Computed values

With DFT-PBEsol, we obtain for Ruddlesden-Popper Ba2TiO4 (stress-free) (remark: not checked against measurements) an energy relative to 1 perovskite BaTiO3 + 1 rock-salt BaO of -341.7 meV per formula unit.